Simulation summary

PBEsol+SOC run on Ni7V (P-6m2) finished: density of states within about 0.2 eV of the Fermi level = 1.530 states/eV per atom
PET-OMAD-S (machine-learned potential) run on Cu2GeSeS2 (Cc) finished: energy of formation = -0.32 eV per atom
r²SCAN+D3(BJ) run on HNiS2 (Pmn21) finished: volume = 14.2 Å³ per atom
rMS-RPBEl run on Al5GaSbAs5 (Pmm2), +1.5% shear strain between [100] and [010] finished: hole mass (harmonic mean over directions) = 0.265 m_e, energy relative to the unstrained cell = 0.524 meV/atom, shear stress = 0.452 GPa
WC run on Ir4Zr4Si3Ge (Pm) finished: computed band gap = 0.00 eV
GGA-PBEsol run on VSe (Cmcm) finished: bulk modulus = 95 GPa
HSEsol run on Sn3Ba8GeP8 (P1), -0.8% biaxial strain in the (001) plane finished: computed band gap = 0.80 eV
HSE run on Ni4Y3Si4 (Immm) finished: computed band gap = 0.00 eV
HSE run on Ga3NAs2 (I-4m2), +1.6% biaxial strain in the (001) plane finished: computed smallest direct gap = 0.382 eV
GGA-PBEsol run on MnCaBaO4 (I4mm), +0.5% uniaxial strain along [001] finished: net moment = 0.00 μB per atom
HSE06+D3(BJ) run on Pt3VSe6Te2 (P3m1), -2% uniaxial strain along [11-20] finished: net moment = 0.15 μB per atom
HSEsol run on PdZrSi (P63mc) finished: computed band gap = 0.00 eV
HSE run on AlAu3O6 (C2/m), +0.5% uniaxial strain along [010] (remark: doubtful: two programs disagree under PBEsol) finished: lattice constant a = 9.077 Å
HSE run on AgCu2Ga (P4/mmm) finished: computed band gap = 0.00 eV
PET-MAD-S 1.6 (machine-learned potential) run on BiIn4 (P-3m1) finished: volume = 27.6 Å³ per atom
r²SCAN run on Ru4YSi6 (I-42m), -3% uniaxial strain along [110] finished: lattice constant a = 6.263 Å, lattice constant c = 8.914 Å, density = 6.290 g/cm³, mean distance to the nearest neighbour = 2.378 Å, shortest distance from Y to its first shell of neighbours = 2.962 Å, longest distance from Y to its first shell of neighbours = 3.380 Å
LDA run on PtBaTeS6 (P-31m) finished: computed band gap = 0.00 eV
r²SCAN run on ZnBa2O2Cl2 (C2/m) (remark: doubtful) finished: hole mass (harmonic mean over directions) = 3.226 m_e
GGA-PBEsol run on MnLa2MgO6 (R-3) finished: largest spin moment on one atom = 2.644 μB, magnetocrystalline anisotropy (positive for an easy axis) = 0.006 meV/atom, magnetocrystalline anisotropy per volume (positive for an easy axis) = 0.087 MJ/m³, orbital moment of the most magnetic element = -0.021 μB
MACE-MPA-0 (machine-learned potential) run on Hf2Ge (I4/mcm), -1.5% uniaxial strain along [110] finished: energy relative to the unstrained cell = 2.879 meV/atom, uniaxial stress, positive in tension = -3.165 GPa
HSE run on WMgN2 (P63/mmc) finished: computed band gap = 1.56 eV
MS2 run on CdYCsCl6 (P312) finished: computed band gap = 4.66 eV
HSE run on Ga4Zn5Au (R-3m) finished: computed band gap = 0.00 eV
TASK run on SbGaS2Se (Cm) (remark: doubtful) finished: hole mass (harmonic mean over directions) = 0.947 m_e